DFT results

Task: estimate the harmonic transition-state theory on optB88-vdW//rev-vdW-DF2 result for the reaction MoCp(NO)* → Mo(Cp)* + NO* on Mo(111) (remark: the same calculation in rev-vdW-DF2 missed its lab check on barriers; only an estimate, as no saddle converged; a reactant or product has no intact minimum).
Answer: log10 of the reverse reaction rate per site in s⁻¹ at unit coverages and 300 °C 3.6

Task: estimate the harmonic transition-state theory on r²SCAN+rVV10//rev-vdW-DF2 result for hfac* + CH₃CH₂OH* → Hhfac* + CH₃CH₂O* on Ru(0001) (Hhfac: hexafluoroacetylacetone (enol), hfac: hexafluoroacetylacetonate) (remark: the same calculation in rev-vdW-DF2 missed its lab check on barriers; no saddle was found on the path).
Answer: log10 of the reverse reaction rate per site in s⁻¹ at unit coverages and 300 °C 10.2

Task: estimate the harmonic transition-state theory on RPBE//rev-vdW-DF2 result for Ti(CH₃C(CH₂)CH₃)(CH₃)Cl₂(ad) → Ti(CH₃)Cl₂(ad) + CH₃C(CH₂)CH₃(ad) (γ-TiAl(110) slab, Al termination) (remark: may include the slab's own magnetism; no saddle, as the path falls straight to the products).
Answer: log10 of the reverse reaction rate per site in s⁻¹ at unit coverages and 300 °C 6.0

Q: What does harmonic transition-state theory on rev-vdW-DF2 give for the reaction Mo(NH3)(Cp)* → Mo(Cp)* + NH3* on Mo/N-terminated β-Mo2N(001) (remark: this method missed its lab check on barriers; the program warned about an electronic state)?
A: The log10 of the reverse reaction rate per site in s⁻¹ at unit coverages and 300 °C is 6.6.

Task: estimate the harmonic transition-state theory on optB88-vdW//rev-vdW-DF2 result for the reaction SiH3SiH2SiH2* → SiH2SiH2* + SiH3* on Si/Ti-terminated C54-TiSi2(131) (axes a < b < c) (remark: the same calculation in rev-vdW-DF2 missed its lab check on barriers; the path may not begin at the reactant's pose).
Answer: log10 of the reverse reaction rate per site in s⁻¹ at unit coverages and 300 °C 3.8

Q: What does harmonic transition-state theory on rev-vdW-DF2 give for the reaction Rh(C2H4)2(Cp)* + O* → Rh(C2H4)2* + cyclo[CH(O)CHCHCHCH]* on Rh(111) (remark: this method missed its lab check on barriers; the barrier may be too low, as DFT didn't follow the whole path; only an estimate, as no saddle converged)?
A: The log10 of the reverse reaction rate per site in s⁻¹ at unit coverages and 300 °C is 1.4.

Q: What does harmonic transition-state theory on r²SCAN+rVV10//rev-vdW-DF2 give for the reaction CuCl* + H* → Cu* + HCl* on Al-terminated θ-CuAl2(001) (remark: the same calculation in rev-vdW-DF2 missed its lab check on barriers; the surface itself rearranges)?
A: The log10 of the reverse reaction rate per site in s⁻¹ at unit coverages and 300 °C is 10.6.

Task: estimate the harmonic transition-state theory on RPBE//rev-vdW-DF2 result for the reaction BC* → B* + C* on Ni/Si-terminated NiSi(111) (remark: the surface itself rearranges).
Answer: log10 of the reverse reaction rate per site in s⁻¹ at unit coverages and 300 °C 2.9

Task: estimate the harmonic transition-state theory on RPBE//rev-vdW-DF2 result for the fragmentation of adsorbed CH₃NH₂ into CH₃ and NH₂ adspecies on Al-terminated RuAl(100).
Answer: log10 of the reverse reaction rate per site in s⁻¹ at unit coverages and 300 °C -11.1 and log10 γ at 300 °C, γ = reaction probability per gas-surface collision -13.0